r2SCAN gives Au2RhMg (#139) a Rh 4d PDOS per atom integrated over occupied states of 8.7, a rhodium 4d band centre (filled states only, Fermi level at zero) of -1.63 eV, an Au 5d PDOS per atom integrated over occupied states of 9.8 and a gold 5d band centre (filled states only, Fermi level at zero) of -4.70 eV. r2SCAN shifted to the HSE06 gap gives Cu2SrGeS4 (#154) a computed excess of the optical onset over the energy gap of 0.10 eV, a direct absorption edge (α = 10 μm⁻¹) of 3.03 eV, an α_dir(589 nm) of 0.00 per μm and a theoretical maximum power conversion efficiency of a 0.5 μm thick solar cell from direct absorption of 11.8 %. r2SCAN+rVV10 predicts that Ba3SbP (#14) has an average net Bader charge per Ba atom of 1.25 e, an average net Bader charge per Sb atom of -1.86 e and an average net Bader charge per P atom of -1.90 e. r2SCAN+rVV10 predicts that Cu2As2Se5 (C2/m) has a perceptual lightness L* of 64, a color coordinate a* of 5, a CIE 1976 b* coordinate of 5 and a chroma C* of 7.